Simulation summary

r²SCAN ΔSCF on r²SCAN+rVV10 geometries predicts that a Si atom (in Cl5Si2; bonded to 2 Cl and Si, and to Si of the surface) of the adsorbed product of the step Si-H* + Si2Cl6 → Si-Si(SiCl3)Cl2* + HCl (SiCl3 = trichlorosilyl) on (2×1)-reconstructed Si0.5Ge0.5(100) with each dimer atom capped by a single H (surface concentration Γ = 0.82 nm⁻²) (remark: its lab check passed, but had no case like this; one random arrangement of the alloy; the product may have lower forms) has a BE(Si 2p3/2) relative to E_vac of the surface prior to adsorption (single-line experimental calibration) of 106.24 eV, a Si 2p3/2 binding energy shift relative to the substrate peak of 2.29 eV, a ΔBE_initial(Si 2p3/2) vs. substrate peak of 1.50 eV and a final-state component of the Si 2p3/2 CLS (referenced to the substrate line) of 0.79 eV.